Simulation summary

delafossite PdCoO2 (R-3m), Rh substitutional on Co (Rh_{Co}), 1-in-7 replacement / r2SCAN meta-GGA / unit-cell parameter a 2.856 Å / c-axis length 17.80 Å / mean dopant–neighbour distance over the 6 closest atoms 1.996 Å / volume change per atom 2.419 %
Ta2WMoC4 (P3m1), Nb substitutional on Ta (Nb_{Ta}) (site 1 of 2), 1-in-8 replacement / r2SCAN meta-GGA / unit-cell parameter a 2.973 Å / c-axis length 11.40 Å / mean dopant–neighbour distance over the 6 closest atoms 2.269 Å / volume change per atom 0.029 %
BaSrRhGe (R3m) / r2SCAN meta-GGA / unit-cell parameter a 4.345 Å / c-axis length 25.89 Å / volumetric mass density 4.713 g/cm^3 / average nearest-neighbor distance 2.886 Å / shortest interatomic distance d_min 2.509 Å
Mn3GeC (Pm-3m), Zn substitutional on Ge (Zn_{Ge}), 1-in-7 replacement / DFT (PBEsol) / unit-cell parameter a 3.747 Å / mean dopant–neighbour distance over the 12 closest atoms 2.687 Å / volume change per atom 0.281 %
Au5Ag2 (C2/c) / r2SCAN meta-GGA / unit-cell parameter a 12.92 Å / b-axis lattice constant 5.030 Å / c-axis length 7.543 Å / volumetric mass density 16.28 g/cm^3 / average nearest-neighbor distance 2.884 Å / ∠(a, c) of the conventional cell 92.11 degrees
Hg5ZnTe6 (Pmm2), Ga substitutional on Hg (Ga_{Hg}) (site 1 of 3), 1-in-10 replacement / r2SCAN meta-GGA / unit-cell parameter a 4.563 Å / b-axis lattice constant 13.86 Å / c-axis length 6.489 Å / mean dopant–neighbour distance over the 4 closest atoms 2.699 Å / volume change per atom -0.383 %
ordered MoGe0.5Si1.5 (P4mm), Ga substitutional on Ge (Ga_{Ge}), 1-in-4 replacement / r2SCAN meta-GGA / unit-cell parameter a 3.225 Å / c-axis length 7.961 Å / mean dopant–neighbour distance over the 10 closest atoms 2.668 Å / volume change per atom 0.016 %
AgAuS2 (P-1) / r2SCAN meta-GGA / unit-cell parameter a 3.524 Å / b-axis lattice constant 4.316 Å / c-axis length 6.502 Å
WMo2CrN4 (P3m1) / r2SCAN meta-GGA / unit-cell parameter a 2.814 Å / c-axis length 22.30 Å
Al5As2Sb3 (Cm), Bi substituting for Sb (site 2 of 2), 1 in 9 / r2SCAN meta-GGA / unit-cell parameter a 7.314 Å / b-axis lattice constant 21.24 Å / c-axis length 4.231 Å / mean dopant–neighbour distance over the 4 closest atoms 2.708 Å / volume change per atom 0.562 %
Ag2Ga2Se3Po (C2) / HSE06 hybrid DFT / unit-cell parameter a 12.84 Å / b-axis lattice constant 6.075 Å / c-axis length 6.278 Å
tetragonal PbTiO3 (P4mm), Pt substituting for Pb, 1 in 6 / r2SCAN meta-GGA / unit-cell parameter a 3.884 Å / c-axis length 4.384 Å / mean dopant–neighbour distance over the 8 closest atoms 2.450 Å / volume change per atom 1.399 %
TaPd2 (Immm), In substitutional on Ta (In_{Ta}), 1-in-9 replacement / r2SCAN meta-GGA / unit-cell parameter a 2.975 Å / b-axis lattice constant 3.730 Å / c-axis length 8.489 Å / mean dopant–neighbour distance over the 12 closest atoms 2.844 Å / volume change per atom 1.073 %
Sc4TiAl3 (P4/mmm), Lu substitutional on Sc (Lu_{Sc}), 1-in-16 replacement / r2SCAN meta-GGA / unit-cell parameter a 4.828 Å / c-axis length 6.853 Å / mean dopant–neighbour distance over the 8 closest atoms 2.998 Å / volume change per atom 0.609 %
Ga4AlP3As2 (Cm) / r2SCAN meta-GGA / unit-cell parameter a 12.99 Å / b-axis lattice constant 3.920 Å / c-axis length 9.593 Å
TaFe2Pt (I-4m2), Au substituting for Fe (site 1 of 2), 1 in 18 / DFT (PBEsol) / unit-cell parameter a 3.740 Å / c-axis length 7.808 Å / mean dopant–neighbour distance over the 12 closest atoms 2.739 Å / volume change per atom 1.255 %